Simulation summary

crystal & space group & system & functional & remark & result \\
\hline
V$_{3}$Se & I-42m, no. 121 & +3% axial strain in the [001] direction & SCAN+rVV10 & - & density of states within about 0.4 eV of the Fermi level 0.819 states/eV per atom \\
HfZr3Mo2Si4 & Immm & - & GGA-PBEsol & - & density of states within about 0.4 eV of the Fermi level 0.398 states/eV per atom; energy relative to the Amm2 order 0.208 meV/atom \\
Mg$_{3}$HfIr$_{8}$ & P3m1, no. 156 & in the Mg$_{3}$HfCo$_{8}$ lattice & HSE & - & density of states within about 0.4 eV of the Fermi level 0.309 states/eV per atom \\
LaTeO & Cmce, no. 64 & +0.5% isotropic strain within the (001) plane & r²SCAN & - & density of states within about 0.4 eV of the Fermi level 0.179 states/eV per atom; energy relative to the unstrained cell 0.413 meV/atom; mean in-plane stress, positive in tension 0.631 GPa \\
Ag$_{2}$Sb$_{2}$MnS$_{6}$ & C2/m, no. 12 & - & HSE & - & density of states within about 0.4 eV of the Fermi level 0.248 states/eV per atom; spin polarisation near the Fermi level 4.00 %; largest spin moment on one atom 4.527 μB \\
Mo$_{2}$IrNiSi$_{2}$ & F-43m, no. 216 & external pressure of 8 GPa & TM & - & density of states within about 0.4 eV of the Fermi level 0.908 states/eV per atom \\
GaAlNSb & Cm, no. 8 & Cm ordering, 58% unlike pairs & HSE & doubtful: a label or description may not fit the structure that was computed & density of states within about 0.4 eV of the Fermi level 0.128 states/eV per atom \\
Ti$_{5}$Ir$_{7}$ & P-3m1, no. 164 & in the Ti$_{5}$Co$_{7}$ lattice & r²SCAN & - & density of states within about 0.4 eV of the Fermi level 0.816 states/eV per atom \\
Co$_{4}$Pt & I4/m, no. 87 & spin-parallel state & vdW-DF-cx & - & density of states within about 0.4 eV of the Fermi level 1.207 states/eV per atom; spin polarisation near the Fermi level -50.84 %; largest spin moment on one atom 1.625 μB \\
Co$_{4}$FePtNi$_{12}$ & P-1, no. 2 & +2% strain along [100], no Poisson relaxation & HSE12 & - & density of states within about 0.4 eV of the Fermi level 0.182 states/eV per atom; spin polarisation near the Fermi level 6.22 %; largest spin moment on one atom 3.421 μB \\
In$_{2}$B$_{4}$N$_{5}$P & P3m1, no. 156 & - & SCAN & doubtful & density of states within about 0.4 eV of the Fermi level 0.231 states/eV per atom \\
Ti3Ru3IrPt2Sn3 & Imm2 & +0.75% uniaxial strain along [100] & HSE & doubtful: the average over energy may be far from the value at the Fermi level itself, and can even change the other way & density of states within about 0.4 eV of the Fermi level 0.226 states/eV per atom \\
BaVSe2H & P4/mmm & - & r²SCAN & not the ground state & density of states within about 0.4 eV of the Fermi level 0.452 states/eV per atom; largest spin moment on one atom 1.950 μB \\
Ca$_{3}$V$_{2}$O$_{7}$ & I4/mmm, no. 139 & - & DFT-LDA & - & density of states within about 0.4 eV of the Fermi level 0.291 states/eV per atom \\
BaZnGa2Ge & F222 & F222 order & r²SCAN & - & density of states within about 0.4 eV of the Fermi level 0.304 states/eV per atom; energy relative to the I-4m2 order -8.742 meV/atom \\
Co5Ni2Ge4 & P3m1 & - & GGA-PBEsol & - & density of states within about 0.4 eV of the Fermi level 0.933 states/eV per atom; spin polarisation near the Fermi level -25.24 %; largest spin moment on one atom 1.052 μB \\
Co$_{3}$Al$_{2}$Se$_{6}$ & R3, no. 146 & ++− spin pattern & WC & - & density of states within about 0.4 eV of the Fermi level 0.673 states/eV per atom; spin polarisation near the Fermi level -14.68 %; largest spin moment on one atom 1.574 μB; energy relative to the parallel start -46.52 meV per Co atom \\
Cr$_{5}$B$_{3}$ & I4/mcm, no. 140 & external pressure of 12 GPa & WC & - & density of states within about 0.4 eV of the Fermi level 0.766 states/eV per atom \\
FeNi$_{8}$Ag$_{2}$ & C2/m, no. 12 & - & r²SCAN & - & density of states within about 0.4 eV of the Fermi level 0.849 states/eV per atom; spin polarisation near the Fermi level -65.88 %; largest spin moment on one atom 3.108 μB \\
Ti$_{8}$NiZn$_{3}$ & P4/mmm, no. 123 & - & HISS & - & density of states within about 0.4 eV of the Fermi level 0.509 states/eV per atom \\
Ru$_{6}$Al$_{4}$SiGe & C2/m, no. 12 & +0.5% axial strain in the [100] direction & optB88-vdW & - & density of states within about 0.4 eV of the Fermi level 0.564 states/eV per atom \\
HfTi3CN2 & P1 & - & OFR2 & - & density of states within about 0.4 eV of the Fermi level 0.355 states/eV per atom \\
NbW$_{2}$Al & I4$_{1}$/amd, no. 141 & - & r2SCAN+SOC & - & density of states within about 0.4 eV of the Fermi level 0.733 states/eV per atom; energy relative to the I4/mmm order -14.00 meV/atom \\
Sr$_{3}$Cr$_{2}$S$_{8}$ & R-3m, no. 166 & - & r²SCAN & - & density of states within about 0.4 eV of the Fermi level 0.317 states/eV per atom; spin polarisation near the Fermi level 97.67 %; largest spin moment on one atom 1.330 μB \\